Q: What does PET-MAD-S 1.6+D3(BJ) (machine-learned potential) give for InGa3S4 (P3m1)?
A: The cell volume per atom is 22.5 Å^3/atom.

Q: What does GFN1-xTB (tight binding) give for Ge5Si3 (Pmm2)?
A: The calculated Eg is 0.32 eV.